| Compound | Case | Method | Remark | Result |
|---|---|---|---|---|
| an O vacancy near the interface of amorphous Al2O3 on bixbyite In2O3(001) | 4.8 Å into the bixbyite In2O3 from interface 2, total charge +1, reaction: H in the O vacancy → the vacancy + H on a nearby anion | r2SCAN + transition-state theory with a kT/h prefactor | one path at one site in one model; not checked against measurements | decadic logarithm of the forward rate constant in 1/s, corrected for zero-point energy, at 125 °C -6.3; decadic logarithm of the forward rate constant in 1/s, corrected for zero-point energy, at 400 °C 1.8; log10 of the backward rate constant in s⁻¹, including ZPE correction, at 125 °C 4.3; log10 of the backward rate constant in s⁻¹, including ZPE correction, at 400 °C 8.1 |
| dangling bond on a Ge atom back-bonded to two Ge and one Si, near the interface between SiO$_2$ and unstrained Si$_{0.25}$Ge$_{0.75}$(001) | 0.5 Å into the Si0.25Ge0.75 from interface 2, total charge 0, reaction: Ge-H → bare Ge + H in a nearby bond | RPBE + transition-state theory with a kT/h prefactor | one path at one site in one model; the same calculation in HSE06 missed its lab check | decadic logarithm of the forward rate constant in 1/s, corrected for zero-point energy, at 125 °C -12.3; decadic logarithm of the forward rate constant in 1/s, corrected for zero-point energy, at 400 °C -1.8 |
| a Si dangling bond (backed by three O) near the interface of SiO2 on Si0.75Ge0.25(001) strained to Si | 3.6 Å into the amorphous SiO2 from interface 2, total charge 0, reaction: Si• + H2 → Si-H + H | r2SCAN + transition-state theory with a kT/h prefactor | one path at one site in one model; the same calculation in HSE06 missed its lab check | decadic logarithm of the forward rate constant in 1/s, corrected for zero-point energy, at 125 °C 8.4; decadic logarithm of the forward rate constant in 1/s, corrected for zero-point energy, at 400 °C 10.5 |
| an O vacancy near the interface of GeO2 on Ge(001) | 1.9 Å into the amorphous GeO2 from interface 1, total charge 0, reaction: Ge-Ge + H2 → Ge-H + H-Ge | r2SCAN + transition-state theory with a kT/h prefactor | one path at one site in one model; not checked against measurements | decadic logarithm of the forward rate constant in 1/s, corrected for zero-point energy, at 125 °C -14.7; decadic logarithm of the forward rate constant in 1/s, corrected for zero-point energy, at 400 °C -3.2; log10 of the backward rate constant in s⁻¹, including ZPE correction, at 125 °C -7.9; log10 of the backward rate constant in s⁻¹, including ZPE correction, at 400 °C 0.8 |
| Si dangling bond (backed by two Si and one O) near the interface of SiO2 on Si(001) under 1.5% biaxial tension | 0.7 Å into the Si from interface 2, total charge 0, reaction: Si• + H2 → Si-H + H | HSE06 + transition-state theory with a kT/h prefactor | one path at one site in one model; the released atom ends up bonded, not free; this method missed its lab check | decadic logarithm of the forward rate constant in 1/s, corrected for zero-point energy, at 125 °C 8.0; decadic logarithm of the forward rate constant in 1/s, corrected for zero-point energy, at 400 °C 10.2 |
| a Si dangling bond (backed by three O) near the interface of SiO2 on the polar faces of 4H-SiC | 4.6 Å into the amorphous SiO2 from interface 1, the Si face, (0001), of 4H-SiC against SiO2, total charge 0, reaction: Si• + HCl → Si-Cl + H | LC-ωPBE + transition-state theory with a kT/h prefactor | one path at one site in one model; a higher saddle may be missing; not checked against measurements | decadic logarithm of the forward rate constant in 1/s, corrected for zero-point energy, at 125 °C 8.6; decadic logarithm of the forward rate constant in 1/s, corrected for zero-point energy, at 400 °C 10.6; log10 of the backward rate constant in s⁻¹, including ZPE correction, at 125 °C 3.2; log10 of the backward rate constant in s⁻¹, including ZPE correction, at 400 °C 7.4 |
| O vacancy in the vicinity of the a-In$_3$GaZn$_2$O$_8$/a-Al$_2$O$_3$ interface | 1.4 Å into the amorphous Al2O3 from interface 2, total charge 0, reaction: the O vacancy + H2 → 2 H on its cations | RPBE + transition-state theory with a kT/h prefactor | one path at one site in one model; the reactants have a lower arrangement; not checked against measurements | decadic logarithm of the forward rate constant in 1/s, corrected for zero-point energy, at 125 °C 4.3; decadic logarithm of the forward rate constant in 1/s, corrected for zero-point energy, at 400 °C 8.0 |
| regular O site near the interface between amorphous InGaZnO$_4$ and amorphous SiO$_2$ on top of it, model 2 | 2.3 Å into the amorphous InGaZnO4 from interface 1, total charge +1, reaction: O-H → H on another O, sought towards the channel's middle | HISS + transition-state theory with a kT/h prefactor | one path at one site in one model; not checked against measurements | decadic logarithm of the forward rate constant in 1/s, corrected for zero-point energy, at 125 °C -3.6; decadic logarithm of the forward rate constant in 1/s, corrected for zero-point energy, at 400 °C 3.4; log10 of the backward rate constant in s⁻¹, including ZPE correction, at 125 °C 5.5; log10 of the backward rate constant in s⁻¹, including ZPE correction, at 400 °C 8.8 |
| Si dangling bond back-bonded to three N atoms near the interface of Si$_3$N$_4$ on the polar faces of Al$_{0.25}$Ga$_{0.75}$N | 5.1 Å into the amorphous Si3N4 from interface 2, the N face, (000-1), of Al0.25Ga0.75N against Si3N4, total charge 0, reaction: Si• + H2 → Si-H + H | RPBE + transition-state theory with a kT/h prefactor | one path at one site in one model; not checked against measurements | decadic logarithm of the forward rate constant in 1/s, corrected for zero-point energy, at 125 °C 7.9; decadic logarithm of the forward rate constant in 1/s, corrected for zero-point energy, at 400 °C 10.2 |
| O vacancy near the interface of HfO$_2$/SiO$_2$ on the (001) surface of Si | 0.3 Å into the Si from interface 1, the upper (001) face of Si against SiO2, total charge 0, reaction: Si-Si + H2O → Si-OH + H-Si | HSE06 + transition-state theory with a kT/h prefactor | one path at one site in one model; not checked against measurements | decadic logarithm of the forward rate constant in 1/s, corrected for zero-point energy, at 125 °C -27.0; decadic logarithm of the forward rate constant in 1/s, corrected for zero-point energy, at 400 °C -10.4; log10 of the backward rate constant in s⁻¹, including ZPE correction, at 125 °C -7.1; log10 of the backward rate constant in s⁻¹, including ZPE correction, at 400 °C 1.3 |
| an O vacancy near the interface of amorphous La2O3 on amorphous SiO2 | 0.5 Å into the amorphous La2O3 from interface 1, total charge +2, reaction: H in the O vacancy + H on a nearby anion → the vacancy + H2 | HSE06 + transition-state theory with a kT/h prefactor | one path at one site in one model; more than one step, with one saddle converged; not checked against measurements | decadic logarithm of the forward rate constant in 1/s, corrected for zero-point energy, at 125 °C -31.4; decadic logarithm of the forward rate constant in 1/s, corrected for zero-point energy, at 400 °C -13.1 |
| O vacancy in the vicinity of the a-InGaZnO$_4$/a-Al$_2$O$_3$ interface | 1.2 Å into the amorphous Al2O3 from interface 1, total charge +2, reaction: H in the O vacancy + H on a nearby anion → the vacancy + H2 | r2SCAN + transition-state theory with a kT/h prefactor | one path at one site in one model; may include a change elsewhere in the stack; not checked against measurements | decadic logarithm of the forward rate constant in 1/s, corrected for zero-point energy, at 125 °C 0.4; decadic logarithm of the forward rate constant in 1/s, corrected for zero-point energy, at 400 °C 5.7 |
| an O vacancy near the interface of amorphous HfO2 on amorphous In3GaZn2O8 | 1.2 Å into the amorphous In3GaZn2O8 from interface 1, total charge 0, reaction: the O vacancy + H2 → 2 H on its cations | RPBE + transition-state theory with a kT/h prefactor | one path at one site in one model; not checked against measurements | decadic logarithm of the forward rate constant in 1/s, corrected for zero-point energy, at 125 °C -4.9; decadic logarithm of the forward rate constant in 1/s, corrected for zero-point energy, at 400 °C 2.6; log10 of the backward rate constant in s⁻¹, including ZPE correction, at 125 °C -5.6; log10 of the backward rate constant in s⁻¹, including ZPE correction, at 400 °C 2.2 |
| DB_N (Si–N–Si site) in the vicinity of the SiO$_2$-on-Si$_3$N$_4$ interface | 4.9 Å into the amorphous Si3N4 from interface 1, total charge 0, reaction: N-H → bare N + H on a nearby anion | HSE06 + transition-state theory with a kT/h prefactor | one path at one site in one model; not checked against measurements | decadic logarithm of the forward rate constant in 1/s, corrected for zero-point energy, at 125 °C -11.9; decadic logarithm of the forward rate constant in 1/s, corrected for zero-point energy, at 400 °C -1.5; log10 of the backward rate constant in s⁻¹, including ZPE correction, at 125 °C 10.0; log10 of the backward rate constant in s⁻¹, including ZPE correction, at 400 °C 11.4 |
| an O vacancy near the interface of amorphous HfO2 on amorphous Al2O3 | 5.0 Å into the amorphous Al2O3 from interface 1, total charge +1, reaction: H in the O vacancy → the vacancy + H on a nearby anion | HSE06 + transition-state theory with a kT/h prefactor | one path at one site in one model; not checked against measurements | decadic logarithm of the forward rate constant in 1/s, corrected for zero-point energy, at 125 °C -23.0; decadic logarithm of the forward rate constant in 1/s, corrected for zero-point energy, at 400 °C -8.1 |
| near-interface N-Si2 dangling bond in the Si$_2$N$_2$O/Si(001) system | 4.6 Å into the amorphous Si2N2O from interface 1, total charge 0, reaction: N-H + H′2 → N-H′ + HH′ | r2SCAN + transition-state theory with a kT/h prefactor | one path at one site in one model; more than one step, with one saddle converged; not checked against measurements | decadic logarithm of the forward rate constant in 1/s, corrected for zero-point energy, at 125 °C -6.2; decadic logarithm of the forward rate constant in 1/s, corrected for zero-point energy, at 400 °C 1.9; log10 of the backward rate constant in s⁻¹, including ZPE correction, at 125 °C -6.2; log10 of the backward rate constant in s⁻¹, including ZPE correction, at 400 °C 1.8 |
| a Si dangling bond (backed by three Si) near the interface of HfO2 on Si(001) | 0.7 Å into the Si from interface 2, the lower (001) face of Si against HfO2, total charge 0, reaction: Si-H → bare Si + H in a nearby bond | r2SCAN + transition-state theory with a kT/h prefactor | one path at one site in one model; the same calculation in HSE06 missed its lab check | decadic logarithm of the forward rate constant in 1/s, corrected for zero-point energy, at 125 °C -9.6; decadic logarithm of the forward rate constant in 1/s, corrected for zero-point energy, at 400 °C -0.2 |
| near-interface V_N, SiO$_2$ on the polar faces of Al$_{0.25}$Ga$_{0.75}$N | 1.3 Å into the Al0.25Ga0.75N from interface 1, the metal face, (0001), of Al0.25Ga0.75N against SiO2, total charge +2, reaction: H in the N vacancy → the vacancy + H on a nearby anion | HSE06 + transition-state theory with a kT/h prefactor | one path at one site in one model; may include a change elsewhere in the stack; not checked against measurements | decadic logarithm of the forward rate constant in 1/s, corrected for zero-point energy, at 125 °C -5.1; decadic logarithm of the forward rate constant in 1/s, corrected for zero-point energy, at 400 °C 2.5; log10 of the backward rate constant in s⁻¹, including ZPE correction, at 125 °C -12.5; log10 of the backward rate constant in s⁻¹, including ZPE correction, at 400 °C -1.9 |
| an O vacancy near the interface of amorphous SiO2 on monolayer MoS2 | 2.5 Å into the amorphous SiO2 from interface 1, total charge 0, reaction: Si-Si + HF → Si-F + H-Si | HISS + transition-state theory with a kT/h prefactor | one path at one site in one model; not checked against measurements | decadic logarithm of the forward rate constant in 1/s, corrected for zero-point energy, at 125 °C 0.1; decadic logarithm of the forward rate constant in 1/s, corrected for zero-point energy, at 400 °C 5.6; log10 of the backward rate constant in s⁻¹, including ZPE correction, at 125 °C -36.7; log10 of the backward rate constant in s⁻¹, including ZPE correction, at 400 °C -16.2 |
| normal As-As bond close to the interface between Al$_2$O$_3$ and the As-terminated GaAs(001) surface | 1.0 Å into the GaAs from interface 1, the upper As-terminated (001) face of GaAs against Al2O3, total charge 0, reaction: As-As + H2O → As-OH + H-As | r2SCAN + transition-state theory with a kT/h prefactor | one path at one site in one model; an end point may not be fully relaxed; more than one step, with one saddle converged; not checked against measurements | decadic logarithm of the forward rate constant in 1/s, corrected for zero-point energy, at 125 °C -6.6; decadic logarithm of the forward rate constant in 1/s, corrected for zero-point energy, at 400 °C 1.6; log10 of the backward rate constant in s⁻¹, including ZPE correction, at 125 °C 8.1; log10 of the backward rate constant in s⁻¹, including ZPE correction, at 400 °C 10.3 |
| near-interface V_N, Si$_3$N$_4$ on the polar faces of GaN | 3.9 Å into the GaN from interface 1, the Ga face, (0001), of GaN against Si3N4, total charge +2, reaction: H in the N vacancy → the vacancy + H on a nearby anion | r2SCAN + transition-state theory with a kT/h prefactor | one path at one site in one model; a higher saddle may be missing; not checked against measurements | decadic logarithm of the forward rate constant in 1/s, corrected for zero-point energy, at 125 °C -14.9; decadic logarithm of the forward rate constant in 1/s, corrected for zero-point energy, at 400 °C -3.3 |
| an O vacancy near the interface of amorphous HfO2 on amorphous InGa3Zn2O8 | 6.3 Å into the amorphous InGa3Zn2O8 from interface 1, total charge +2, reaction: H in the O vacancy + H on a nearby anion → the vacancy + H2 | HSE06 + transition-state theory with a kT/h prefactor | one path at one site in one model; the H2 is bound to the site; a doubtful saddle; an unconfirmed saddle; not checked against measurements | decadic logarithm of the forward rate constant in 1/s, corrected for zero-point energy, at 125 °C -1.3; decadic logarithm of the forward rate constant in 1/s, corrected for zero-point energy, at 400 °C 4.7 |
| an O vacancy near the interface of HfO2/SiO2 on Si0.75Ge0.25(001) strained to Si | 0.3 Å into the Si0.75Ge0.25 from interface 1, the upper (001) face of Si0.75Ge0.25 against SiO2, total charge 0, reaction: among the atoms of Si-Si + HCl, a step that breaks Si-Si and O-H and forms Si-H and Si-H | RPBE + transition-state theory with a kT/h prefactor | one path at one site in one model; a more direct path may be much lower; not checked against measurements | decadic logarithm of the forward rate constant in 1/s, corrected for zero-point energy, at 125 °C -7.3; decadic logarithm of the forward rate constant in 1/s, corrected for zero-point energy, at 400 °C 1.2 |
| O vacancy near the interface of Hf$_{0.5}$Zr$_{0.5}$O$_2$/SiO$_2$ on the (001) surface of Si | 1.1 Å into the amorphous Hf0.5Zr0.5O2 from interface 2, the first interface of SiO2 with Hf0.5Zr0.5O2, total charge +1, reaction: H in the O vacancy → the vacancy + H on a nearby anion | HSE06 + transition-state theory with a kT/h prefactor | one path at one site in one model; not checked against measurements | decadic logarithm of the forward rate constant in 1/s, corrected for zero-point energy, at 125 °C -25.9; decadic logarithm of the forward rate constant in 1/s, corrected for zero-point energy, at 400 °C -9.8; log10 of the backward rate constant in s⁻¹, including ZPE correction, at 125 °C 7.7; log10 of the backward rate constant in s⁻¹, including ZPE correction, at 400 °C 10.0 |